ordered Cs₀.₅Rb₀.₅SbS₂ [C2] by PBEsol → effective mass of electrons 0.61 m_0
Cs$_{4}$SrCaMg$_{2}$Bi$_{4}$ [I$\bar{4}$2m] by PBEsol+D3 → effective mass of electrons 0.10 m_0
Ga5N3As2 [C2] by LDA → effective mass of electrons 0.06 m_0
AcFBrI [R3m], sheet, 1 monolayer by r2SCAN+D3(BJ)+SOC → effective mass of electrons 0.61 m_0
LaLu2AlO6 [Pmn21] by r2SCAN+D3(BJ) → effective mass of electrons 0.48 m_0
LaYCu$_{2}$S$_{2}$Te$_{2}$ [Pc] by optB88-vdW → effective mass of electrons 0.34 m_0
Al2TeSSe [Cc] by mBEEF → effective mass of electrons 0.63 m_0
K$_{3}$H$_{2}$F [Immm] by LDA → effective mass of electrons 0.64 m_0
YAgS2 [P-421m] by HISS → effective mass of electrons 0.54 m_0
RbAlSe2 [C2/c] by r²SCAN → effective mass of electrons 0.28 m_0
Tl$_{3}$Sb$_{2}$AsTe$_{6}$ [C2/m] by r²SCAN → effective mass of electrons 0.11 m_0
B$_{5}$PAs$_{2}$Sb$_{2}$ [Imm2] by PBEsol (remark: doubtful: the gap is so narrow that the bands may be inverted) → effective mass of electrons 0.34 m_0
Li$_{3}$NbO$_{4}$ [Pmn2$_{1}$] by LDA (remark: doubtful) → effective mass of electrons 2.55 m_0
RbInBr$_{2}$ [C2/c] by LAK → effective mass of electrons 0.59 m_0
K$_{4}$NiPdTe$_{4}$ [C2/m] by PBEsol → effective mass of electrons 0.39 m_0
Ca2CdAsSb [Cmc21] by HSEsol → effective mass of electrons 0.14 m_0